r2SCAN gives monoclinic lead cadmium sulfide Pb₃CdS₄ (space group C2/m, monoclinic) a directionally averaged hole effective mass (harmonic mean) of 0.295 m₀.
DD-r²SCANH predicts that orthorhombic BaO₄I₂ (space group Ccce, orthorhombic) has a computed energy band gap of 3.10 eV.
PBEsol predicts that cubic lithium zirconium ruthenium arsenide LiZrRuAs (space group F4̄3m, cubic) has an electron band mass of 0.37 m₀.
r2SCAN predicts that Ti3Mo (space group Immm) has a computed energy band gap of 0.00 eV.
WC gives trigonal Fe₂Al intermetallic (space group P3̄m1, trigonal) a magnetic moment per atom of 1.42 μB/atom.
LDA predicts that cubic strontium aluminum iron oxide Sr₆AlFeO₂ (space group Fm3̄m, cubic) (remark: doubtful) has a V/N of 24.4 Å^3/atom.
HSE06 predicts that MgZrRu4 (space group F-43m) (+1% biaxial strain in the (001) plane) has a V/N of 15.8 Å^3/atom.
HSE06 predicts that rhombohedral CdAl₄As₄S (space group R3m, rhombohedral) (+0.5% (101̄0) biaxial strain) has a computed min. direct gap of 2.335 eV.